HfTiN2 (space group No. 164)
functional: PBEsol
density: 9.767 g/cm³
mean distance to the nearest neighbour: 2.193 Å
lattice constant a: 3.042 Å
lattice constant c: 5.398 Å
mean distance from the Ti site to its 6 nearest neighbours: 2.170 Å

FeCoNi2 (space group Pmm2), -2% biaxial strain in the (001) plane
functional: PBE
calculated band gap: 0.00 eV

In5Sb3As2 (space group I-4m2), -2.25% biaxial strain in the (001) plane, other dimensions held
functional: PBE
remark: doubtful
energy relative to the unstrained cell: 10.35 meV/atom

MgCd2ZnS4 (space group No. 8), lattice parameters set to MgCd2ZnSe4 values
functional: PBEsol
hole mass (harmonic mean over directions): 0.367 m_e

ZrSiO4 (space group P21), on the lattice of ZrTiO4
functional: TPSS
calculated smallest direct gap: 2.676 eV

Ru2Si (space group No. 62), lattice parameters set to Co2Si values
functional: PBEsol
density of states within about 0.4 eV of the Fermi level: 0.562 states/eV per atom

WMo (space group No. 65), under biaxial strain of +1.5% in the (010) plane
functional: LDA
volume: 15.6 Å³/atom

B1 AgBr, +1% equibiaxial strain in (111), other strain components zero
functional: GFN1-xTB (tight binding)
energy relative to the unstrained cell: 1.745 meV/atom
mean in-plane stress, positive in tension: 1.095 GPa